First-principles data

With r2SCAN+rVV10, we obtain for Mn2KPS in Cmcm an atomic volume of 21.3 Å^3/atom. Calculations on Cs2K3Cd5P5 in Amm2 with HSE06 yield a theoretical band-gap energy of 0.86 eV. Calculations on AlCu2HfY in P4_2/mnm (non-spin-polarized) with r2SCAN yield a ρ of 7.73 g/cm³, a crystal binding energy relative to isolated atoms of 4.67 eV/atom and a density of states at the Fermi level of 0.35 per eV per atom. Calculations on Fe3Ni3O8 in Cm with r2SCAN+U yield a maximum local moment m_max of 3.99 Bohr magnetons and a net magnetization of 1.58 T. With PBE, we obtain for V2ZrB2 in Cmmm a ρ of 6.03 g/cm³, an E_hull (compound itself excluded from the hull) of 164 meV atom⁻¹, a crystal binding energy relative to isolated atoms of 6.42 eV/atom and a density of states at the Fermi level of 1.03 per eV per atom. With r2SCAN+rVV10, we obtain for MoV2O8 in P1 an enthalpy of formation of -2.30 eV/atom. Calculations on MnS4 in P1 with PBE yield a ρ of 2.15 g/cm³, an E_hull (compound itself excluded from the hull) of 6 meV atom⁻¹ and a crystal binding energy relative to isolated atoms of 3.57 eV/atom. Calculations on Al5PdLu3 in P-62m with r2SCAN yield a ρ of 7.29 g/cm³, a crystal binding energy relative to isolated atoms of 4.58 eV/atom and a density of states at the Fermi level of 0.271 per eV per atom. With HSE06, we obtain for Li2CaGeO4 (lithium calcium germanate) in I-42m a theoretical band-gap energy of 6.20 eV. Calculations on BiSrO2Cl in P2_1/m with r2SCAN+rVV10 yield an enthalpy of formation of -2.27 eV/atom. Calculations on PbSnS3 in Pnma with HSE06 yield a theoretical band-gap energy of 1.60 eV. In the lab, it shows a band gap of 1.05 eV (orthorhombic). With r2SCAN+U, we obtain for orthorhombic NiPrO3 a ρ of 7.30 g/cm³, an E_hull (compound itself excluded from the hull) of -47 meV atom⁻¹ and a density of states at the Fermi level of 0.04 per eV per atom.